r²SCAN gives the neutral point defect V_{Ga} in AlGa2N3 [No. 44] (supercell of 30 atoms) a mean outward shift of the defect site's first shell of neighbours of 0.185 Å and a largest shift of a host atom of 0.193 Å. GGA-PBE predicts that the (001) surface of NiO [Fm-3m] (6.3 Å film) (remark: not the ground state; doubtful) has a density of states within about 0.2 eV of the Fermi level of 0.835 states/eV per atom, a spin polarisation near the Fermi level of -13.76 % and a largest spin moment on one atom of 1.322 μB. GGA-PBE predicts that the point defect Ni_{Ir} in A15 IrTi3 [No. 223] (sublattice concentration 1/8) has a lattice constant a of 5.008 Å, a mean distance from the doped site to its 12 nearest neighbours of 2.791 Å and a change in volume per atom of -0.471 %. MACE-MPA-0 (machine-learned potential) predicts that IrPtRh2Ni2Al6 [I4mm] has a formation energy of -0.89 eV/atom. GGA-PBEsol predicts that a nanosheet of CdH2O2 [No. 164] (number of layers: 3) has an ionization energy of 4.28 eV. GGA-PBE predicts that the (110) surface of GeSiO4 [C2221] (15.2 Å film) has a mean distance to the nearest neighbour of 1.653 Å, a distance between the film's outermost nuclei of 14.05 Å and a shortest distance between two atoms of 1.610 Å. WC predicts that the (001) surface of MnP-type PdSi [Pnma] (9.3 Å film) has a work function of 4.65 eV. DFT-LDA gives a nanosheet of S6Sn2Ti [No. 12] (number of layers: 2) a mean electron effective mass of 0.59 m_e. GGA-PBEsol gives the point defect Ga_{Mg} in post-perovskite sodium magnesium trifluoride (x_Ga = 16.7%) a lattice constant a of 3.036 Å, a lattice constant b of 10.13 Å, a lattice constant c of 7.417 Å, a mean distance from the doped site to its 6 nearest neighbours of 2.118 Å and a change in volume per atom of 2.609 %. GGA-PBEsol predicts that the (010) surface of Nb2WMo [Cmmm] (4.5 Å film) has a surface energy of 2.83 J/m2. GGA-PBE predicts that the (101) surface plane of NiRuSi4 [No. 123] (film thickness 6.4 Å) has a density of states within about 0.2 eV of the Fermi level of 0.442 states/eV per atom. GGA-PBE gives Cl substituting for N (next to 1 Ti and 5 Zr) in HfZr2Ti2N5 [I4/mmm] (10% Cl) a mean distance from the doped site to its 6 nearest neighbours of 3.047 Å and a change in volume per atom of 18.51 %.